a-InGaZnO4, O atom (neighbours Ga at 1.85 Å (which has 4 O), In at 2.12 Å (5 O), In at 2.19 Å (4 O); 3.22 Å from the defect) at an O vacancy (charge +1; the missing O was bonded to 1 In and 3 Zn; nearest metals Zn at 1.9 Å, Zn at 2.0 Å, In at 2.2 Å, Zn at 2.4 Å and Ga at 3.4 Å)
functional: LAK on r2SCAN geometries
remark: a learned potential made the glass; it may ionize in a larger cell; this form is never the stable one in HSE06
s contribution to the local spin moment in the PAW sphere: 0.011 electrons
p component of the local spin magnetization in the PAW sphere: 0.042 electrons